[TPSS] cubic rubidium germanium triiodide, same cell size and shape as CsGeI₃: harmonic average of the effective mass of holes over crystal directions = 0.066 m0
[GGA-PBE] HfZr2GeO8 in Pmm2: harmonic average of the effective mass of holes over crystal directions = 1.421 m0
[PET-OMat-S (machine-learned potential)] Fe1 Ir3 Mn1 Ni3 in P4̄m2: atomic volume = 12.6 Å³ per atom
[GGA-PBE] Sn in Fm-3m: ρ = 7.006 g/cm³, mean nearest-neighbour distance = 3.414 angstrom, unit cell dimension a = 4.828 angstrom, closest interatomic contact involving tin = 3.414 angstrom [experiment: Sn (phase not stated): density 7.3 g/cm³ (293 K, higher of two allotrope values)]
[r²SCAN+rVV10] O6 Sn1 Sr2 Ti1 in C2/m (remark: doubtful: it includes the strain energy of another functional's geometry): E_f = -3.07 eV/atom
[r²SCAN+rVV10] Sb2 Te3 Y4 in P4̄3m (remark: doubtful: it includes the strain energy of another functional's geometry): E_f = -0.93 eV/atom
[SCAN] SnO in Cmc21, at 1 GPa: harmonic average of the effective mass of holes over crystal directions = 0.881 m0
[GGA-PBE] NiAgIn3 in P3m1, +1% biaxial strain in the (10-10) plane: density of electronic states g(E) within roughly 0.2 eV on either side of the Fermi level = 0.300 states/eV per atom, energy difference ΔE with respect to the unstrained lattice = 1.354 meV per atom, average in-plane normal stress (+ tensile, − compressive) = 1.055 GPa
[GGA-PBE] aluminum orthotantalate (AlTaO₄) in I4₁/amd: computed Eg^dir = 3.980 eV
[GGA-PBEsol] hafnium zirconate (HfZrO₄) in P2₁/m, ε_biax = -1% in the (001) plane: electron effective mass m* = 0.79 m0
[SevenNet-l3i5 (machine-learned potential)] Hg1 Mg2 O4 Zn1 in P4mm: E_f = -1.60 eV/atom
[GW (G0W0@PBE)] LaTaO4 in P-4m2: computed bandgap energy = 3.25 eV
[GGA-PBE] Al2 Ga1 In3 N6 in P3m1, ε_[112̄0] = -0.8%, uniaxial: unit cell dimension a = 3.362 angstrom, cell length c = 16.55 angstrom, ρ = 5.691 g/cm³, mean nearest-neighbour distance = 1.994 angstrom, d_min(Ga–first shell) = 1.948 angstrom, first-shell Ga bond distance (max.) = 2.033 angstrom
[DFT-LDA] Mn1 Te2 Zn1 in Pnnm (remark: doubtful): density of electronic states g(E) within roughly 0.2 eV on either side of the Fermi level = 0.852 states/eV per atom
[GGA-PBEsol] ZnInGaTe4 in C2, +1.5% biaxial strain in the (001) plane: harmonic average of the effective mass of holes over crystal directions = 0.175 m0, energy difference ΔE with respect to the unstrained lattice = 2.939 meV per atom, average in-plane normal stress (+ tensile, − compressive) = 1.036 GPa
[GGA-PBEsol] Ca6 Ge1 O2 Sn1 in P4/mmm, ε_biax = +2.4% in the (001) plane: unit cell dimension a = 6.841 angstrom, cell length c = 4.667 angstrom, ρ = 3.526 g/cm³, mean nearest-neighbour distance = 2.573 angstrom, d_min(Ge–first shell) = 3.335 angstrom, first-shell Ge bond distance (max.) = 3.421 angstrom